Computed values

Within r2SCAN, wurtzite Al0.75Sc0.25N with zirconium substituted on 6.25% of cation sites and a compensating cation-vacancy concentration of 2.08% of cation sites ((0001) layer biaxially strained by -1%, one Al32Sc12Zr3N48 quasirandom cell, no configurational averaging) (remark: the same calculation in HSE06 missed its lab check) is found to have a calculated band gap (counting any defect levels) of 2.79 eV. O2 adsorbed on the clean β-Ga2O3(010) surface (molecular adsorption, coverage 0.73 nm⁻²) was studied in r²SCAN+rVV10 (remark: not checked against measurements; the program warned about an electronic state; the gap nearly closes, so it's sensitive to the cell and method; the surface is metastable, as it has a lower form), where its adsorption energy (negative if bound) equals -0.42 eV. the fourth transition state in the aqueous cleavage of the Ti-O bond of Ti(OH)3-OTi(OH)3 (a cluster model of TiO2) by two HF (3 further explicit waters, etchant at 1 mol/L, its parts already together, a path on which the metal first binds the new group; at this point: H transfer) was studied in ωB97M-V/SMD//B3LYP-D4, where its Ti-O Wiberg bond order (bond to the leaving group) equals 0.56, its intrinsic atomic orbital charge on the central Ti equals 1.48 e and its intrinsic atomic orbital charge on the leaving O equals -0.82 e. Within HSE06, an O3≡Si• dangling bond near the SiO2/Si0.5Ge0.5(001) interface, with the Si0.5Ge0.5 pseudomorphically strained to Si (3.6 Å into the amorphous SiO2 from interface 2, total charge 0, reaction: Si• + HF → Si-F + H) (remark: one path at one site in one model; the released atom ends up bonded, not free; not checked against measurements) is found to have an energy of the initial state relative to the neutral dangling bond alone and HF in the gas of -0.32 eV, an energy of the transition state relative to the neutral dangling bond alone and HF in the gas of 0.77 eV and a reaction energy from separated reactants to separated products of -0.99 eV. Within PBEsol, interstitial copper (Cu_i) in zinc-blende SiC (minimum-energy geometry along the jump path) (remark: not checked against measurements) is found to have a relaxation volume (charge +1, Fermi level at the valence band top) of 10.1 Å³ and a relaxation volume (charge +1, Fermi level at the conduction band bottom) of 9.5 Å³. Within transition-state theory on optB88-vdW//r²SCAN+rVV10 (no better than guessing on published processes), the initial uptake of MoCl5 after the inhibitor (dimethylamino)trimethylsilane (100 Pa; a full layer wherever it stays) on clean Mo(110) vs. methylated amorphous SiO2 as a proxy for SiOCH, with Si-CH3 and OH densities of 2.8 and 1.4 nm⁻² (precursor partial pressure 10 Pa) (remark: r2SCAN+rVV10 missed its lab check on sticking probabilities; first steps on ideal surfaces, not a film's selectivity; one patch of a glass that a learned potential made; the slab may have a lower form; this approach missed its lab check on selectivity; uptake on Mo(110) may be too high) is found to have a log10 of the uptake rate on Mo(110) over that on SiOCH (250 °C) of 16.3, a log10 of the uptake rate on Mo(110) over that on SiOCH (400 °C) of 13.8 and a log10 of the uptake rate on Mo(110) over that on SiOCH (550 °C) of 12.1. The recoil ejection of GeH2 from the surface of Si0.5Ge0.5(100)-(2×1):H surface (initially one H per dimer atom) with HCl added at a coverage of 0.8 nm⁻² (kick along the outward normal to the group GeH2 as a whole, which has 1 Ge-Si and 1 Ge-Ge bonds to the surface and whose Ge lies 1.76 Å below the highest atom, 1.22 nm² cell at 0 K) was studied in r²SCAN molecular dynamics (remark: not checked against measurements), where its threshold recoil energy equals 5.28 eV and its ratio of the threshold recoil energy to the frozen-atom removal energy equals 1.21. A metal with a share of the trapped electrons at interstitial H (charge -1; with two electrons trapped on metals) in amorphous InGaZnO4 was studied in HSE06 ΔSCF on r²SCAN geometries (remark: not checked against measurements; a learned potential made the glass; some sites may ionize in a larger cell; some sites aren't minima in HSE06; most sites include a lasting rearrangement of the glass; most sites are probably less stable than at charge +1), where its scatter (1σ) of the core-level In 3d binding-energy shift (over 67 sites where that is In) equals 0.32 eV and its scatter (1σ) of the core-level Zn 2p binding-energy shift (over 23 sites where that is Zn) equals 0.37 eV. SiH3N(CH3)2* → SiH2N(CH3)2* + H* on the Si-terminated NiSi2(111) surface was studied in RPBE//rev-vdW-DF2, where its energy of the transition state relative to the gas-phase reactant equals 0.48 eV. the product-complex minimum on the gas-phase potential energy surface for the protolysis TiCl4 + N2H4 → Ti(NH2NH)Cl3 + HCl (singlet spin state) was studied in PBE0-D3(BJ)//ωB97X-D3(BJ) (remark: not checked against measurements), where its enthalpy at 298 K relative to the separated reactants equals -17.2 kJ/mol. Within HSE06 on r²SCAN geometries, an In atom (bonded to 4 O; 3.13 Å from the defect) at interstitial H (charge -1; as H on metal; nearest metals In at 1.8 Å, In at 2.7 Å, In at 2.7 Å, In at 3.1 Å and In at 3.1 Å) in amorphous In-Ga-Zn-O (In:Ga:Zn = 10:1:1) (remark: such values missed their lab check, which had only other elements; a learned potential made the glass; usually not the lowest form at this charge) is found to have a quadrupole coupling C_Q of ¹¹⁵In of 282 MHz. A Si atom (bonded to 2 O at 1.63 Å and 2 N at 1.71 to 1.73 Å; 5.1 Å into the amorphous Si4O5N2 from the interface) in a stack of Si4O5N2-covered Si(001) was studied in HSE06 (remark: one small model of the interface), where its intrinsic-atomic-orbital (IAO) charge of Si (ground state) equals 1.66 e. Within ωB97M-V/SMD//B3LYP-D4, the aqueous cleavage of the Si-O bond of Si(CH3)3-OSi(OH)3 (a cluster model of a silylated oxide or low-k film) by H3PO4 with H3O⁺ (3 further explicit waters, etchant at 1 mol/L, its parts already together, direct path with no adduct) (remark: this method missed its lab check) is found to have a gas-phase electronic part of the Gibbs energy barrier at 25 °C of -25.1 kJ/mol, a continuum solvation part of the Gibbs energy barrier at 25 °C of 51.9 kJ/mol, a zero-point part of the Gibbs energy barrier at 25 °C of 7.7 kJ/mol, a thermal enthalpy part of the Gibbs energy barrier at 25 °C of -0.3 kJ/mol and an entropic (-TΔS) part of the Gibbs energy barrier at 25 °C of 58.2 kJ/mol. Within RPBE//rev-vdW-DF2, SiCl2* → SiCl* + Cl* on W(110) (remark: further bonds break past the saddle) is found to have an activation barrier from the adsorbed reactant of 0.08 eV and an energy of the transition state relative to the gas-phase reactant of -2.06 eV. An O atom (bonded to 4 In; to 3 In without the defect; 2.70 Å from the defect) at interstitial H (charge -1; as H on metal; nearest metals In at 1.8 Å, In at 2.2 Å, In at 2.5 Å, In at 3.0 Å and In at 3.1 Å) in amorphous In-Ga oxide (In:Ga = 3:1) was studied in LAK on r²SCAN geometries (remark: such values missed their lab check; a learned potential made the glass; usually not the lowest form at this charge), where its quadrupole coupling C_Q of ¹⁷O equals -2.29 MHz. Within r²SCAN+rVV10, single Cl adatom on a freestanding 1T-HfSe2 monolayer (remark: such values missed their lab check) is found to have a transition level above valence band (+1/-1) of 0.07 eV, a transition level below conduction band (+1/-1) of 0.88 eV and a transition level relative to the vacuum level (+1/-1) of -5.83 eV. Within HSE06, gold hopping between interstitial positions in polar orthorhombic HfO2 [Pca2_1] (path: the lowest for long-range travel along one line, charge +3) (remark: not checked against measurements) is found to have a migration barrier of 2.22 eV. the gas-phase dissociative ionization e⁻ + MeC≡CMe → CH3CCCH2 + H⁺ + 2 e⁻ (parent molecule: 2-butyne) was studied in PBE0-D3(BJ)//ωB97X-D3(BJ), where its thermochemical threshold energy at 0 K equals 17.26 eV. Within scalar-relativistic CCSD(T), an isolated pair of neutral Y and Ba atoms (lowest electronic state found, relative to the separate atoms) (remark: not checked against measurements) is found to have an interaction energy (1.4 Å apart) of 66.33 eV, an interaction energy (1.5 Å apart) of 46.59 eV, an interaction energy (1.6 Å apart) of 32.89 eV, an interaction energy (1.8 Å apart) of 16.25 eV, an interaction energy (2 Å apart) of 7.987 eV and an interaction energy (2.6 Å apart) of 0.922 eV. the electron-attachment-induced cleavage of vapor-phase CHF2CF2CHF2 into neutral CHF2CF2CHF and the atomic fluorine anion (parent molecule: 1,1,2,2,3,3-hexafluoropropane) was studied in ωB97M-V//ωB97X-D3(BJ) (remark: not checked against measurements), where its thermochemical threshold energy at 0 K equals 1.67 eV. Within r²SCAN with semicore states, an O atom (bonded to 1 In, 2 Ga and 1 Zn at 1.91 to 2.14 Å) in amorphous In-Ga-Zn-O (In:Ga:Zn = 1:2:1) (no defects, quench #4) (remark: such values missed their lab check; a learned potential made the glass) is found to have a quadrupole coupling C_Q of ¹⁷O of -2.72 MHz. Within PBEsol on HSE06 geometries, iron at the silicon position (FeSi) in alpha-quartz SiO2 (charge 0, spin 2, about C2 symmetry, nucleus: O with 2 Si at 1.61 Å, 4.03 Å from the atom with the most spin, mean of 2 alike) is found to have an isotropic ¹⁷O hyperfine coupling a of -0.41 MHz, an axial ¹⁷O hyperfine coupling b (A∥ = a + 2b) of -0.52 MHz, a quadrupole coupling eQVzz/h of ¹⁷O of -4.89 MHz and a net spin on the atom (in its Voronoi cell) of 0.010 electrons. the electron-attachment-induced cleavage of vapor-phase FeI2(CO)3 into neutral FeI(CO)3 and the atomic iodine anion was studied in PBE0-D3(BJ)//ωB97X-D3(BJ) (remark: not checked against measurements; a ground state's spin is unsure), where its thermochemical threshold energy at 0 K equals -1.37 eV. Within LAK on r²SCAN geometries, a Ga atom (bonded to 4 O; 3.36 Å from the defect) at an O vacancy (charge +2; the missing O was bonded to 2 In and 1 Ga; nearest metals In at 2.2 Å, In at 2.4 Å, Ga at 2.8 Å, Ga at 3.1 Å and Ga at 3.4 Å) in amorphous ternary oxide containing indium and gallium in a mole ratio of 1 to 1 (remark: such values missed their lab check; a learned potential made the glass; includes a lasting rearrangement of the glass) is found to have a quadrupole coupling C_Q of ⁷¹Ga of 20.0 MHz.